First-principles data

HSE06 with spin–orbit coupling run on InGaN (6.25% In)/In0.1875Al0.4375Ga0.375N, coherently strained to (10−10)-oriented GaN (remark: this method failed a lab check: barrier for holes) finished: hole barrier from In0.0625Ga0.9375N into In0.1875Al0.4375Ga0.375N = 0.187 eV
a dielectric-dependent hybrid with spin–orbit coupling run on β-Al0.25In0.5Ga1.25O3/β-In0.5Ga1.5O3 on β-Al0.25In0.5Ga1.25O3(010) (remark: this method failed a lab check: barrier for holes) finished: hole barrier from β-Al0.25In0.5Ga1.25O3 into β-In0.5Ga1.5O3 = 0.065 eV